Computed values

[HSE06] alpha-quartz SiO2 (space group P3221), C on O's site next to F on O's site, net spin 1 μB at charge +2 and 0 μB at charge +1, in a metastable form at charge +1 (remark: one charge is never the lowest (negative U); the pair isn't bound at some charges): mass-weighted atomic displacement between the relaxed +2 and +1 charge states = 8.17 amu^½ Å, largest atomic displacement between the +2 and +1 charge states = 1.03 Å
[r2SCAN] HfZrO4 (space group Pc), W(Hf)–H(i) complex, net magnetization 0 μB (q = +3), 1 μB (q = +2) (remark: the pair isn't bound at some charges): mass-weighted atomic displacement between the relaxed +3 and +2 charge states = 1.85 amu^½ Å, largest atomic displacement between the +3 and +2 charge states = 0.13 Å
[DD-r2SCAN] 4H-SiC, Ge(Si)–Va(Si) complex, both defects at cubic (k) sites of the Si sublattice, net magnetic moment 2 μB when the charge is -2 and 1 μB when it is -3 (remark: the spin is unsure; the pair isn't bound at some charges): mass-weighted atomic displacement between the relaxed -2 and -3 charge states = 0.74 amu^½ Å, largest atomic displacement between the -2 and -3 charge states = 0.07 Å
[HSE06] diamond cubic Si (space group Fd-3m), Se on Si's site next to interstitial F, net spin 0 μB at charge +1 and 1 μB at charge 0 (remark: it has rearranged away from the named sites; depends on the cell's size): mass-weighted atomic displacement between the relaxed +1 and 0 charge states = 0.59 amu^½ Å, largest atomic displacement between the +1 and 0 charge states = 0.09 Å